First-principles data

With PBEsol (partly with r2SCAN force constants) + T-matrix and Boltzmann transport, we obtain for Al_C in 4H-carborundum (4H, h-site C, charge +4, 1 unpaired electron, Al relaxed away from the site like an interstitial beside a vacancy, defect density 1e20 cm⁻³, without free-carrier scattering, averaged over crystal directions) (remark: the same calculation in r2SCAN missed its lab check on dopants that give free carriers; the defect's scattering is probably a little low; leaves out scattering by the defect's spin or reorientation; rough, as its electronic state depends on the k-points; sensitive to a small gap between the defect's levels) a drop in κ_lat at T = 300 K of 72 % and an excess thermal resistivity at 300 K of 6.2 m K/kW. Calculations on Hf_Si in beta-trisilicon tetranitride (q = -2, defect density 1×10²⁰ cm⁻³, without phonon-carrier scattering, orientational average) with r2SCAN + T-matrix and Boltzmann transport (remark: this method missed its lab check on dopants that give free carriers; the defect's scattering is probably a little low; this method makes the pure crystal's conductivity far too high; a defect's relative effect may be much too large) yield a drop in κ_lat at T = 300 K of 77 %. Calculations on Nb_Ga in monoclinic gallium sesquioxide (octahedral Ga site, charge state +1, 1 unpaired electron, no phonon–free-carrier scattering, 1×10²⁰ cm⁻³, direction-averaged) with HSE06 (partly with r2SCAN force constants) + T-matrix and Boltzmann transport (remark: the same calculation in r2SCAN missed its lab check on dopants that give free carriers; the defect's scattering is probably a little low; leaves out scattering by the defect's spin or reorientation; probably a little high, from the phonon mesh) yield a drop in κ_lat at T = 300 K of 7.1 % and an excess thermal resistivity at 300 K of 4.7 m K/kW. Calculations on Zr on In's site in wurtzite InN (space group P63mc) (charge +1, no free-carrier scattering, 1e20 defects/cm³, averaged over directions) with PBEsol (partly with r2SCAN force constants) + T-matrix and Boltzmann transport (remark: the same calculation in r2SCAN missed its lab check on dopants that give free carriers; the defect's scattering is probably a little low; the host's gap nearly or wholly closes in this functional) yield a drop in κ_lat at T = 300 K of 29 % and an excess thermal resistivity at 300 K of 3.6 m K/kW. With HSE06 (partly with r2SCAN force constants) + T-matrix and Boltzmann transport, we obtain for K on Si's site in diamond cubic Si (space group Fd-3m) (neutral, 1 unpaired electron, K relaxed off the site, 1e20 defects/cm³) (remark: the same calculation in r2SCAN missed its lab check; leaves out scattering by the defect's spin or reorientation; from a small supercell, whose images affect the defect strongly; rough, as an atom is too loosely held to be harmonic) a drop in κ_lat at T = 300 K of 68 % and an excess thermal resistivity at 300 K of 12 m K/kW. Calculations on Ni_i in bixbyite diindium trioxide (space group Ia-3) (charge state +4, free-carrier scattering neglected, defect concentration 1 × 10²⁰ cm⁻³) with HSE06 (partly with r2SCAN force constants) + T-matrix and Boltzmann transport (remark: the same calculation in r2SCAN missed its lab check on dopants that give free carriers; the defect's scattering is probably a little low) yield a drop in κ_lat at T = 300 K of 39 % and an excess thermal resistivity at 300 K of 51 m K/kW.